Calculated properties

At the r2SCAN+rVV10 shifted to the HSE06 gap level, monoclinic C10H8O6Zn in C2/c shows a direct absorption onset at α = 1 μm⁻¹ of 3.43 eV, a calculated offset of the absorption onset above the band gap of 0.03 eV, a direct absorption onset at α = 10 μm⁻¹ of 3.44 eV, a direct absorption coefficient at 589 nm of 0.00 per μm and a maximum theoretical PV efficiency for a 0.5-micrometer-thick absorber (direct absorption only) of 1.4 %. According to r2SCAN meta-GGA, La2InGa2 in P4/mbm has an unsigned quadrupole coupling constant (QCC) of In of 115 MHz, an In NQR frequency ν_NQR (highest line) of 19.2 MHz, an electric field gradient V_zz at Ga of -8.14 ×10²¹ V/m², an EFG asymmetry parameter η at the Ga site of 0.80, an unsigned quadrupole coupling constant (QCC) of Ga of 33.7 MHz and a Ga NQR frequency ν_NQR (highest line) of 18.5 MHz. At the r2SCAN meta-GGA level, orthorhombic Mn-Pd-Au compound MnPd6Au5 in Cmmm shows a formation energy from the elements of -0.2 eV per atom. At the r2SCAN meta-GGA level, monoclinic YKP4O12 in C2/c shows an O 2p electron count per atom (filled states) of 5.0 and a mean energy of the filled oxygen 2p states measured from the valence band edge of -2.89 eV. At the r2SCAN meta-GGA level, orthorhombic Rb3IO5 in Cmcm shows an energy above the convex hull of 0.0 meV atom⁻¹, a cohesion energy of 3.20 eV per atom, a ρ of 4.40 g/cm³ and an E_form (SOC) of -1.228 eV per atom. At the r2SCAN meta-GGA level, monoclinic Y-Pt-In compound YPt2In in P2_1/m shows an electric field gradient V_zz at Y of 0.69 ×10²¹ V/m², an EFG asymmetry parameter η at the Y site of 0.46, an electric field gradient V_zz at In of -4.38 ×10²¹ V/m², an EFG asymmetry parameter η at the In site of 0.40, an unsigned quadrupole coupling constant (QCC) of In of 81.7 MHz and an In NQR frequency ν_NQR (highest line) of 13.4 MHz. At the r2SCAN meta-GGA level, orthorhombic Zr-Rh-Ga compound ZrRhGa2 in Cmcm shows an electric field gradient V_zz at Zr of -5.04 ×10²¹ V/m², an EFG asymmetry parameter η at the Zr site of 0.31, an unsigned quadrupole coupling constant (QCC) of Zr of 21.4 MHz, a Zr NQR frequency ν_NQR (highest line) of 6.31 MHz, an electric field gradient V_zz at Rh of 5.79 ×10²¹ V/m² and an EFG asymmetry parameter η at the Rh site of 0.24. At the r2SCAN meta-GGA level, Rh8In in I4/mmm shows a mean net atomic charge of Rh from Bader analysis of -0.10 e and a mean net atomic charge of In from Bader analysis of 0.77 e. According to r2SCAN meta-GGA, triclinic Ga2FeSe3S in P1 has an incompressibility of 43 GPa. At the r2SCAN meta-GGA level, monoclinic K2Cu2MgSe4 (potassium copper magnesium selenide) in C2/m shows a ρλ figure of merit along the worst transport axis of 99.2 ×10⁻¹⁶ Ω m². According to r2SCAN meta-GGA, Li4GaOsO6 in C2 has an E(VB) − E(VB−1) in the spin channel of the valence-band maximum of 0.13 eV. According to r2SCAN meta-GGA, HfRu4Sn3 in I4/mmm has a DOS(E_F) of 0.21 per eV per atom.